Calculated properties

| compound | symmetry | system | functional | remark | result |
|---|---|---|---|---|---|
| V6Pd2CuAu | Amm2 | - | vdW-DF3-opt2 | - | volume 13.8 Å³/atom |
| In4AsP2Te | #65 | - | r2SCAN | - | volume 23.5 Å³/atom |
| NbSiAs | P4/nmm | on the lattice of NbSiSb | r2SCAN | - | density of states within about 0.2 eV of the Fermi level 0.233 states/eV per atom |
| ZrAu2Al | #225 | - | r²SCAN+rVV10 | - | volume 17.9 Å³/atom |
| TaCr2SiC4 | #156 | under 4.5 GPa pressure | r²SCAN+SOC | - | computed band gap 0.00 eV |
| ordered Sn0.1Si0.3Ge0.6 | #8 | under 4 GPa pressure | PBEsol | - | computed smallest direct gap 0.449 eV |
| Ba4SeS2Te | Pmmm | - | r2SCAN | - | energy of formation -2.30 eV/atom |
| Bi2O2ClBr | #99 | - | r2SCAN | - | volume 20.6 Å³/atom |
| LiHg2TlSe3S | #8 | - | PBEsol | - | transverse speed of sound in a polycrystal 1.371 km/s; elastic Debye temperature 153.3 K |
| NbMo2CrO6 | #146 | using the VMo2CrO6 cell parameters | r²SCAN+rVV10 | doubtful | computed band gap 0.00 eV |
| D022 NbAl3 | I4/mmm | -1.5% uniaxial strain along [100], other dimensions held | HSE06 | - | density of states within about 0.2 eV of the Fermi level 0.112 states/eV per atom; energy relative to the unstrained cell 3.021 meV/atom; uniaxial stress, positive in tension -4.175 GPa |
| La2TeSeHF | #44 | - | r2SCAN | doubtful | hole mass (harmonic mean over directions) 0.659 m_e |
| HgGa4Sb4Te | #160 | -2% uniaxial strain parallel to [11-20] | PET-OMat-S (machine-learned potential) | - | energy relative to the unstrained cell 2.612 meV/atom; uniaxial stress, positive in tension -1.324 GPa |
| Zr4P2Se3S | #6 | [100] axis strained by -2.25%, remaining dimensions unchanged | MS-B86bl | doubtful | density of states within about 0.2 eV of the Fermi level 0.324 states/eV per atom |
| HfZrTa2Ge2 | #107 | +0.5% uniaxial strain parallel to [110] | MACE-MPA-0 (machine-learned potential) | - | volume 18.7 Å³/atom |
| CdI2-type TiTe2 | - | - | r²SCAN+D3(BJ)-ATM | - | density of states within about 0.2 eV of the Fermi level 0.429 states/eV per atom; mean Fermi velocity 3.908 10⁵ m/s |